[DFT-r2SCAN] orthorhombic AuYSrSTe2 (#63) (remark: without LO-TO splitting): highest optical phonon frequency at Γ = 215 cm^-1
[DFT-HSE06] orthorhombic Al4Ni2IrRu (#25) (remark: doubtful: it includes the strain energy of another functional's geometry): formation energy = -0.89 eV per atom
[DFT (LDA)] tetragonal CdPt2Ru (#123): electronic DOS in a window of about ±0.2 eV centered on the Fermi energy = 0.964 states/eV per atom, Fermi velocity averaged over the Fermi surface = 3.285 10⁵ m/s
[DFT-r2SCAN] tetragonal Ir2CdGe2 (#139): mean atomic volume = 17.4 Å³/atom
[PBEsol+SOC] Fe2Zn3 (P-3m1): total magnetic moment per atom = 0.82 μB per atom
[LDA (VWN)] tetragonal In2Pd (#140) (remark: doubtful): electronic DOS in a window of about ±0.2 eV centered on the Fermi energy = 0.374 states/eV per atom
[PET-OMAD-S (machine-learned potential)] tetragonal MgCsSb (#129): minimum optical phonon frequency ω_min at the Γ point (imaginary modes negative) = 52.82 cm^-1
[WC] orthorhombic PbSi5C6 (#25): mean atomic volume = 11.4 Å³/atom